| compound | symmetry | case | functional | average effective mass of holes with the HSE06 hybrid functional [m₀] |
|---|---|---|---|---|
| tetragonal In2GeTe4 | I-4, no. 82 | - | HSE06 with spin-orbit coupling where it matters, averaged at 300 K, over all directions | 0.92 |
| delafossite silver gallium oxide | R-3m, no. 166 | carriers: holes | HSE06 with spin-orbit coupling where it matters, averaged at 300 K, over all directions | 0.95 |
| orthorhombic zinc monoarsenide (ZnAs) | Pbca, no. 61 | - | HSE06 with spin-orbit coupling where it matters, averaged at 300 K, over all directions | 0.32 |
| Cu4CdZnSi2S8 | P-42m | - | HSE06 with spin-orbit coupling where it matters, averaged at 300 K, over all directions | 1.03 |
| Ag3AsSe4 | Pmn21 | - | HSE06 with spin-orbit coupling where it matters, averaged at 300 K, over all directions | 1.20 |
| monoclinic GaInBr4 | P2/c, no. 13 | - | HSE06 with spin-orbit coupling where it matters, averaged at 300 K, over all directions | 2.09 |
| MgSn2O5 | Cmcm | carriers: holes | HSE06 with spin-orbit coupling where it matters, averaged at 300 K, over all directions | 1.62 |
| Ag2ZnSnTeS3 | Cm | - | HSE06 with spin-orbit coupling where it matters, averaged at 300 K, over all directions | 0.75 |
| monoclinic In2GeS4 | C2/m, no. 12 | - | HSE06 with spin-orbit coupling where it matters, averaged at 300 K, over all directions | 0.43 |
| chalcopyrite SnMgAs2 | I-42d, no. 122 | - | HSE06 with spin-orbit coupling where it matters, averaged at 300 K, over all directions | 0.53 |
| orthorhombic AgSbSe | Pnma, no. 62 | - | HSE06 with spin-orbit coupling where it matters, averaged at 300 K, over all directions | 0.35 |
| monoclinic InCdAgS3 | Cc, no. 9 | carriers: holes | HSE06 with spin-orbit coupling where it matters, averaged at 300 K, over all directions | 1.33 |
| tetragonal Al2ZnGeN4 | I-42m, no. 121 | - | HSE06 with spin-orbit coupling where it matters, averaged at 300 K, over all directions | 1.14 |
| orthorhombic TaCuS3 | Pnma, no. 62 | - | HSE06 with spin-orbit coupling where it matters, averaged at 300 K, over all directions | 1.15 |
| LiNbO3-type zinc metastannate | R3c, no. 161 | - | HSE06 with spin-orbit coupling where it matters, averaged at 300 K, over all directions | 3.44 |
| monoclinic ZnCu2SiTe2Se2 | C2, no. 5 | carriers: holes | HSE06 with spin-orbit coupling where it matters, averaged at 300 K, over all directions | 0.41 |
| cubic Ag3Ge5P6 | I-43m, no. 217 | - | HSE06 with spin-orbit coupling where it matters, averaged at 300 K, over all directions | 0.67 |
| monoclinic HfCu2Ba2Se5 | C2/m, no. 12 | - | HSE06 with spin-orbit coupling where it matters, averaged at 300 K, over all directions | 0.60 |